At the DD-RSH-CAM level, interstitial Fe in B4C (Cm) (remark: a lower state may be missing; this method missed its lab check) shows a highest stable defect charge state of 2 e and a lowest stable defect charge state of -1 e.
At the PBEsol on HSE06 geometries level, a substitutional arsenic impurity complexed with the fluorine interstitial in Si (charge +1, spin 1/2, about Cs symmetry, nucleus: F with 2 Si at 1.73 to 1.84 Å, part of the defect, 1.84 Å from the atom with the most spin) (remark: this charge is never the stable one; probably depends on the cell's size) shows a spin density integrated over the atom's Voronoi cell of 0.017 electrons.
According to transition-state theory on rev-vdW-DF2//r2SCAN+rVV10, the reaction Ru(tmm)(CO)3 → Ru(tmm)(CO)2* + CO* (Ru(tmm)(CO)3 = tricarbonyl(trimethylenemethane)ruthenium) at a full inhibitor layer of butylphosphonic acid (bound by BuPO3H2 → PC4H10O3* + ½ H2; 5.7 per nm²), less one molecule per cell, on clean (0001) surface of ruthenium (supercell area 1.57 nm², p_gas = 10 Pa) (remark: not checked against measurements; from a constrained structure, not a true saddle; the final products' energy is unknown; the inhibitors move aside, over an unknown barrier; the reference layer relaxed to a lower form; with estimated vibrations) has a log10 of the site-normalized net reaction rate in s⁻¹ at 150 °C, with competing channels neglected of -40.5, a log10 of the site-normalized net reaction rate in s⁻¹ at 250 °C, with competing channels neglected of -33.0 and a log10 of the site-normalized net reaction rate in s⁻¹ at 350 °C, with competing channels neglected of -27.8.
At the DD-PBE0 level, H interstitial in 1:4:1 (In:Ga:Zn) amorphous In-Ga-Zn oxide (mean of the values at the individual sites) (remark: a learned potential made the glass; not checked against measurements; in r2SCAN it would probably ionise first at some sites; a larger cell would probably lower r2SCAN's barrier at some sites) shows a min. single-hop energy barrier for hydroxyl formation from H bound to metal, charge state -1 of 1.29 eV.
According to r2SCAN+rVV10 on r2SCAN geometries, an extra K atom in amorphous LaAlO3 (charge +1, mean over cells) (remark: not checked against measurements; a learned potential made the glass) has an Em (10 Å, from lowest-energy site) of 2.87 eV.
According to scalar-relativistic Hartree-Fock, the S + Pt system (two neutral atoms in free space) (lowest-energy state found, zero impact parameter, as a function of c.m. collision energy) (remark: not checked against measurements; lacks spin-orbit coupling, which matters here) has a turning-point distance for a collision energy of 1 eV of 1.735 Å, a turning-point distance for a collision energy of 3 eV of 1.654 Å, a turning-point distance for a collision energy of 10 eV of 1.498 Å, a turning-point distance for a collision energy of 30 eV of 1.301 Å and a turning-point distance for a collision energy of 100 eV of 1.055 Å.
According to B2GP-PLYP-D3(BJ)//ωB97X-D3(BJ), the reaction CoI(CO)3(g) + e⁻ → Co(CO)3⁺(g) + I(g) + 2e⁻ (remark: not checked against measurements; a ground state's spin is unsure) has a 0 K thermochemical limit for the reaction of 9.68 eV.
At the HSE06 level, arsenic incorporated on the aluminum sublattice in AlN (in the q = +2 charge state) shows a d(As–N) for the 4 closest N atoms of 1.82 Å and a k_stretch(As–N) for the 4 nearest N atoms of 14.9 eV/Å².
At the RPBE//rev-vdW-DF2 level, the (331) facet of CoSi2 (Fm-3m) (outer planes as cut: Si/Si/Co/Si at depths of 0.0/0.6/0.9/1.2 Å) (remark: not checked against measurements) shows a vacuum work function of 5.06 eV. When CoSi2 (Fm-3m) is measured, the work function is 4.4 eV.
At the r2SCAN on PBEsol geometries level, random vacancies on the Pt sublattice of PtSi (Pnma) (Pt-site fraction 12%, overall site fraction 6.0/100) (remark: the perfect host distorts too) shows a density of states at the Fermi level of 0.23 states/(eV atom).
According to r2SCAN+rVV10, Y-doped zinc-blende Al0.83Sc0.17N (16.7% of cations replaced) (zero stress, one Al32Sc8Y8N48 special quasirandom structure (SQS)) (remark: not checked against measurements) has a relative energy (wurtzite phase = 0) of 108.7 meV per formula unit.
At the ωB97M-V//ωB97X-D3(BJ) level, the gas-phase fragmentation [Ru(CO)4(PH3)]⁺ → [Ru(CO)4]⁺ + PH3 (remark: not checked against measurements; far from the other functionals) shows a ΔE of dissociation at 0 K of 1.44 eV.